Computed values

With RPBE//r2SCAN+rVV10, we obtain for the reaction B(C2H5)3(g) + NH2* → NH(B(C2H5)2)* + C2H6(g) (exchange with a surface group; the two bonds swap partners) at a surface Al atom on AlN(0001) otherwise covered with H (H on three top atoms in four, a neighbouring Al bears H, 1.00 nm² cell) (remark: not checked against measurements; the surface rearranged as it relaxed) an E_act (adsorbed reactants → TS) of 1.39 eV, a transition-state energy relative to the separated reactants of 1.98 eV, an Ea,rev (from adsorbed products) of 2.57 eV and a maximum rise in energy from any state to a later one on the full reaction and desorption profile of 1.98 eV.
Calculations on the reaction O-AlMe(OiPr)* + NH2 → O-AlMe(OCMe2)* + NH3 (hydrogen abstraction by a radical; following O-H* + AlMe2(OiPr) → O-AlMe(OiPr)* + CH4; the grafted Al is bonded to one O and one OH of the surface) on α-cristobalite SiO₂(101) with a single-silanol density of 4.9 nm⁻² (computational cell spanning 1.63 nm^2) with HSE06-D3(BJ)//r2SCAN+rVV10 (remark: not checked against measurements; depends by tenths of an eV on whether the radical is hydrogen-bonded; depends on whether the radical takes a hydrogen bond; the saddle may be that of another motion) yield an E_act (adsorbed reactants → TS) of 0.17 eV and a transition-state energy relative to the separated reactants of -0.58 eV.